DFT results

Formula & Space group & System & Method & Energy of CO on one atom less that at its best other site, in the RPA [eV] \\
\hline
Pr2Pt6Ga & C2/m & (001) surface & the study of adsorption in the RPA (on RPBE's orbitals and structures) & -0.21 \\